Relaxed structures from a DFT study of AlCl adsorbed on Al/Co-terminated CoAl(110) precovered with 5.5 P per nm²

They can include metastable forms and reference structures, such as a clean host or a free molecule. Learned potentials proposed many of the starting structures, and made any amorphous part.

A slab (Al33ClCo32P5), relaxed in rev-vdW-DF2 with the first 32 atoms held:
71
Lattice="9.8332 0 0 -3.2777 9.2708 0 0 0 22.5" pbc="T T F"
Al 0 0 6
Co 2.458 0 6
Al 4.917 0 6
Co 7.375 0 6
Co -0.819 2.318 6
Al 1.639 2.318 6
Co 4.097 2.318 6
Al 6.555 2.318 6
Al -1.639 4.635 6
Co 0.819 4.635 6
Al 3.278 4.635 6
Co 5.736 4.635 6
Co -2.458 6.953 6
Al 0 6.953 6
Co 2.458 6.953 6
Al 4.917 6.953 6
Co 0.819 1.159 8.007
Al 3.278 1.159 8.007
Co 5.736 1.159 8.007
Al 8.194 1.159 8.007
Al 0 3.477 8.007
Co 2.458 3.477 8.007
Al 4.917 3.477 8.007
Co 7.375 3.477 8.007
Co -0.819 5.794 8.007
Al 1.639 5.794 8.007
Co 4.097 5.794 8.007
Al 6.555 5.794 8.007
Al -1.639 8.112 8.007
Co 0.819 8.112 8.007
Al 3.278 8.112 8.007
Co 5.736 8.112 8.007
Co 2.454 0.002 10.027
Al 4.915 0.014 10.01
Co -0.814 2.326 10.004
Al 1.639 2.313 10.007
Co 4.096 2.319 10.039
Al 6.54 2.329 10.004
Co 0.814 4.638 10.021
Al 3.27 4.64 10.004
Co 5.735 4.636 10.038
Al 8.181 4.633 10.011
Al -0.001 6.954 9.988
Co 2.454 6.957 10.021
Al 4.92 6.955 10.007
Co 7.372 6.957 10.027
Al -3.266 9.262 10.001
Co 4.091 9.263 10.004
Al 8.191 1.162 11.903
Co 2.416 3.448 11.998
Co -0.842 5.778 11.98
Co 4.11 5.843 11.998
Co 0.827 8.139 11.979
Co 0.825 1.151 12.061
Al 3.265 1.162 12.143
Co 5.702 1.213 12.099
Al -0.021 3.487 12.09
Al 4.847 3.526 12.127
Co 7.313 3.492 12.101
Al 1.631 5.8 12.125
Al 6.548 5.805 12.141
Al -1.614 8.095 12.104
Al 3.26 8.129 12.089
Co 5.744 8.107 12.062
P 1.595 2.408 13.739
P -1.56 4.7 13.735
P 4.812 6.966 13.739
P 1.602 9.178 13.735
P 7.046 1.969 13.81
Al 9.416 0.293 13.989
Cl 9.786 0.027 16.04

A slab (Al33ClCo32P5), relaxed in rev-vdW-DF2 with the first 32 atoms held:
71
Lattice="9.8332 0 0 -3.2777 9.2708 0 0 0 22.5" pbc="T T F"
Al 0 0 6
Co 2.458 0 6
Al 4.917 0 6
Co 7.375 0 6
Co -0.819 2.318 6
Al 1.639 2.318 6
Co 4.097 2.318 6
Al 6.555 2.318 6
Al -1.639 4.635 6
Co 0.819 4.635 6
Al 3.278 4.635 6
Co 5.736 4.635 6
Co -2.458 6.953 6
Al 0 6.953 6
Co 2.458 6.953 6
Al 4.917 6.953 6
Co 0.819 1.159 8.007
Al 3.278 1.159 8.007
Co 5.736 1.159 8.007
Al 8.194 1.159 8.007
Al 0 3.477 8.007
Co 2.458 3.477 8.007
Al 4.917 3.477 8.007
Co 7.375 3.477 8.007
Co -0.819 5.794 8.007
Al 1.639 5.794 8.007
Co 4.097 5.794 8.007
Al 6.555 5.794 8.007
Al -1.639 8.112 8.007
Co 0.819 8.112 8.007
Al 3.278 8.112 8.007
Co 5.736 8.112 8.007
Al 4.93 0.003 10.011
Co 7.376 -0.001 10.04
Co -0.818 2.317 10.04
Al 1.639 2.322 10.007
Co 4.091 2.309 10.002
Al 6.572 2.306 10.004
Co 0.823 4.634 10.028
Al 3.266 4.644 10.002
Co 5.742 4.644 10.002
Al 8.196 4.622 10.011
Co -2.454 6.949 10.021
Co 2.461 6.95 10.028
Al 0.001 6.952 9.988
Al 4.912 6.951 10.007
Al -3.27 9.265 10.003
Co -0.814 9.268 10.021
Al 4.922 3.473 11.897
Co 0.862 1.187 11.999
Co -0.826 5.767 11.98
Co 0.843 8.127 11.98
Co 5.724 8.063 11.999
Al 3.299 1.148 12.088
Co 5.798 1.145 12.101
Al 8.265 1.109 12.126
Co 7.409 3.423 12.101
Al 0.013 3.473 12.143
Co 2.454 3.482 12.062
Al 1.617 5.81 12.108
Co 4.09 5.796 12.062
Al 6.573 5.778 12.088
Al -1.631 8.106 12.126
Al 3.285 8.101 12.143
P 1.684 2.228 13.739
P -1.605 4.731 13.735
P 5.016 6.94 13.739
P 1.561 9.207 13.735
P 6.059 2.668 13.81
Al 3.721 4.322 13.996
Cl 3.333 4.596 16.044

A slab (Al33ClCo32P5), relaxed in rev-vdW-DF2 with the first 32 atoms held:
71
Lattice="9.8332 0 0 -3.2777 9.2708 0 0 0 22.5" pbc="T T F"
Al 0 0 6
Co 2.458 0 6
Al 4.917 0 6
Co 7.375 0 6
Co -0.819 2.318 6
Al 1.639 2.318 6
Co 4.097 2.318 6
Al 6.555 2.318 6
Al -1.639 4.635 6
Co 0.819 4.635 6
Al 3.278 4.635 6
Co 5.736 4.635 6
Co -2.458 6.953 6
Al 0 6.953 6
Co 2.458 6.953 6
Al 4.917 6.953 6
Co 0.819 1.159 8.007
Al 3.278 1.159 8.007
Co 5.736 1.159 8.007
Al 8.194 1.159 8.007
Al 0 3.477 8.007
Co 2.458 3.477 8.007
Al 4.917 3.477 8.007
Co 7.375 3.477 8.007
Co -0.819 5.794 8.007
Al 1.639 5.794 8.007
Co 4.097 5.794 8.007
Al 6.555 5.794 8.007
Al -1.639 8.112 8.007
Co 0.819 8.112 8.007
Al 3.278 8.112 8.007
Co 5.736 8.112 8.007
Al 4.907 0.003 9.996
Co 7.375 0.014 10.02
Al 1.639 2.319 10.003
Co 4.098 2.325 10.019
Al 6.553 2.324 10.013
Co 9.009 2.315 10.029
Co 0.815 4.642 10.018
Al 3.272 4.638 9.993
Co 5.739 4.634 10.043
Al 8.185 4.631 10.007
Co 2.451 6.946 9.998
Co -2.456 6.955 10.024
Al 0.002 6.965 10.001
Al 4.924 6.96 10.006
Co -0.828 9.267 10.022
Al 6.554 9.26 10.01
Co 0.852 1.191 12.007
Co 5.648 1.208 12.022
Co 2.429 3.464 12.007
Co -0.843 5.787 11.975
Co 4.102 5.808 11.979
Al 3.253 8.095 12.002
Co 5.706 8.102 12.046
Co 0.821 8.153 11.999
Al 8.243 1.145 12.083
Al 3.266 1.162 12.1
Al -0.015 3.498 12.081
Al 4.852 3.511 12.125
Co 7.342 3.489 12.119
Al 1.628 5.809 12.124
Al 6.552 5.819 12.126
Al -1.65 8.115 12.131
P 1.573 2.372 13.686
P -1.528 4.744 13.734
P 4.769 6.92 13.718
P 6.728 2.117 13.797
P 1.804 9.086 13.751
Al 4.247 9.169 14.528
Cl 8.388 0.044 16.45

A slab (Al33ClCo32P5), relaxed in rev-vdW-DF2 with the first 32 atoms held:
71
Lattice="9.8332 0 0 -3.2777 9.2708 0 0 0 22.5" pbc="T T F"
Al 0 0 6
Co 2.458 0 6
Al 4.917 0 6
Co 7.375 0 6
Co -0.819 2.318 6
Al 1.639 2.318 6
Co 4.097 2.318 6
Al 6.555 2.318 6
Al -1.639 4.635 6
Co 0.819 4.635 6
Al 3.278 4.635 6
Co 5.736 4.635 6
Co -2.458 6.953 6
Al 0 6.953 6
Co 2.458 6.953 6
Al 4.917 6.953 6
Co 0.819 1.159 8.007
Al 3.278 1.159 8.007
Co 5.736 1.159 8.007
Al 8.194 1.159 8.007
Al 0 3.477 8.007
Co 2.458 3.477 8.007
Al 4.917 3.477 8.007
Co 7.375 3.477 8.007
Co -0.819 5.794 8.007
Al 1.639 5.794 8.007
Co 4.097 5.794 8.007
Al 6.555 5.794 8.007
Al -1.639 8.112 8.007
Co 0.819 8.112 8.007
Al 3.278 8.112 8.007
Co 5.736 8.112 8.007
Co 2.464 0 10.02
Co 7.363 0.01 10.042
Al 9.824 0.007 9.989
Al 1.639 2.318 9.999
Co 4.11 2.31 10.042
Al 6.555 2.318 10.004
Co 9 2.325 10.042
Al -1.635 4.641 9.997
Co 0.814 4.636 10.02
Al 3.287 4.629 9.989
Co 5.748 4.625 10.042
Co -2.456 6.948 10.02
Al 0 6.953 9.995
Co 2.456 6.959 10.02
Al 4.916 6.953 9.999
Al 1.635 9.266 9.997
Co 0.832 1.201 11.993
Co 2.446 3.434 11.992
Al 1.706 5.747 12.027
Co -0.801 5.821 12.036
Co 4.133 5.82 11.992
Co 0.8 8.086 12.036
Co 5.7 8.086 11.992
Al -1.706 8.16 12.027
Al 3.278 1.139 12.121
Al 8.245 1.123 12.137
Co 5.734 1.157 12.066
Al 0 3.497 12.121
Al 4.865 3.513 12.138
Co 7.376 3.479 12.066
Al 6.575 5.801 12.121
Al 3.258 8.105 12.121
P 1.637 2.319 13.688
P 4.915 6.954 13.688
P 6.555 2.318 13.753
P -1.612 4.67 13.773
P 1.616 9.234 13.772
Al 0 6.954 13.923
Cl 0.004 6.951 16.016
